Calculated properties

Formula; Symmetry; Functional; Remark; Magnetocrystalline anisotropy energy E_MCA (positive favors an easy axis) [meV atom⁻¹]
Co2AgSn; P4/mmm; PBEsol; doubtful; -0.136